r2SCAN+rVV10 predicts that NaLi3N [P3m1] has a width of the transparency window above the lowest plasmon of 0.00 eV, a bandwidth of hyperbolic dispersion of 0.88 eV, a chroma √(a*² + b*²) of 16, a lightness in CIE L*a*b* colour space of 67, a CIE a* of -14 and a b* of -8.

DFT (r2SCAN) gives monoclinic ZrBrClF [P21/m, no. 11] a width of the transparency window above the lowest plasmon of 2.17 eV, a bandwidth of hyperbolic dispersion of 2.15 eV, a chroma √(a*² + b*²) of 47, a lightness in CIE L*a*b* colour space of 63, a CIE a* of -7 and a b* of 46.

r2SCAN+rVV10 gives orthorhombic Rb2PdH3 [Immm, no. 71] a width of the transparency window above the lowest plasmon of 0.85 eV, a bandwidth of hyperbolic dispersion of 1.81 eV, a chroma √(a*² + b*²) of 1, a lightness in CIE L*a*b* colour space of 60, a CIE a* of -1 and a b* of 1.

DFT (r2SCAN) gives KCuTe2 [P4/nmm] a width of the transparency window above the lowest plasmon of 0.44 eV, a bandwidth of hyperbolic dispersion of 2.36 eV, a chroma √(a*² + b*²) of 29, a lightness in CIE L*a*b* colour space of 75, a CIE a* of -10 and a b* of 28.

r2SCAN+rVV10 predicts that KMo3S3 [P63/m] has a width of the transparency window above the lowest plasmon of 1.19 eV, a bandwidth of hyperbolic dispersion of 0.49 eV, a chroma √(a*² + b*²) of 9, a lightness in CIE L*a*b* colour space of 67, a CIE a* of 0.00 and a b* of -9.

r2SCAN+rVV10 predicts that rhombohedral NaZrS2 [R-3m, no. 166] has a width of the transparency window above the lowest plasmon of 0.75 eV, a bandwidth of hyperbolic dispersion of 1.18 eV, a chroma √(a*² + b*²) of 26, a lightness in CIE L*a*b* colour space of 42, a CIE a* of 1 and a b* of -26.

r2SCAN+rVV10 predicts that trigonal PbZrBr2 [P-3m1, no. 164] has a width of the transparency window above the lowest plasmon of 0.00 eV, a bandwidth of hyperbolic dispersion of 0.94 eV, a chroma √(a*² + b*²) of 8, a lightness in CIE L*a*b* colour space of 75, a CIE a* of -7 and a b* of -4.

DFT (r2SCAN) gives AgCd2NbF6 [P-31m] a width of the transparency window above the lowest plasmon of 1.11 eV, a bandwidth of hyperbolic dispersion of 2.77 eV, a chroma √(a*² + b*²) of 3, a lightness in CIE L*a*b* colour space of 83, a CIE a* of 0.00 and a b* of 3.

DFT (r2SCAN) gives hexagonal TlTaS2 [P-6m2, no. 187] a width of the transparency window above the lowest plasmon of 0.00 eV, a bandwidth of hyperbolic dispersion of 0.19 eV, a chroma √(a*² + b*²) of 8, a lightness in CIE L*a*b* colour space of 61, a CIE a* of 8 and a b* of -1.

DFT (r2SCAN) gives hexagonal SrCaPd2P2 [P-6m2, no. 187] a width of the transparency window above the lowest plasmon of 0.00 eV, a bandwidth of hyperbolic dispersion of 0.61 eV, a chroma √(a*² + b*²) of 4, a lightness in CIE L*a*b* colour space of 71, a CIE a* of 0.00 and a b* of 4.

r2SCAN+rVV10 predicts that orthorhombic KLi2Ni2N2 [Cmmm, no. 65] has a width of the transparency window above the lowest plasmon of 0.69 eV, a bandwidth of hyperbolic dispersion of 3.42 eV, a chroma √(a*² + b*²) of 2, a lightness in CIE L*a*b* colour space of 70, a CIE a* of 0.00 and a b* of -2.

DFT (r2SCAN) gives tetragonal Pt3CuAl8 [I4/mmm, no. 139] a width of the transparency window above the lowest plasmon of 0.00 eV, a bandwidth of hyperbolic dispersion of 0.00 eV, a chroma √(a*² + b*²) of 35, a lightness in CIE L*a*b* colour space of 92, a CIE a* of -8 and a b* of 34.

DFT (r2SCAN) gives trigonal TaMoS4 [P3m1, no. 156] a width of the transparency window above the lowest plasmon of 0.00 eV, a bandwidth of hyperbolic dispersion of 0.50 eV, a chroma √(a*² + b*²) of 13, a lightness in CIE L*a*b* colour space of 63, a CIE a* of 2 and a b* of -13.

r2SCAN+rVV10 predicts that orthorhombic Tl2HgGaTe5 [Imm2, no. 44] has a width of the transparency window above the lowest plasmon of 0.00 eV, a bandwidth of hyperbolic dispersion of 1.02 eV, a chroma √(a*² + b*²) of 2, a lightness in CIE L*a*b* colour space of 66, a CIE a* of -1 and a b* of 1.

DFT (r2SCAN) predicts that hexagonal AgTa3S6 [P-62m, no. 189] has a width of the transparency window above the lowest plasmon of 0.41 eV, a bandwidth of hyperbolic dispersion of 0.28 eV, a chroma √(a*² + b*²) of 3, a lightness in CIE L*a*b* colour space of 57, a CIE a* of 0.00 and a b* of -3.

DFT (r2SCAN) predicts that tetragonal LiY2Zn2 [P4/mbm, no. 127] has a width of the transparency window above the lowest plasmon of 0.00 eV, a bandwidth of hyperbolic dispersion of 0.00 eV, a chroma √(a*² + b*²) of 7, a lightness in CIE L*a*b* colour space of 78, a CIE a* of -2 and a b* of -6.